Hf3N4 (space group Fd-3m) | RPBE | theoretical band gap: 1.0 eV [measured: Hf3N4 (cubic (c-Hf3N4), I-43d): band gap 1.8 eV]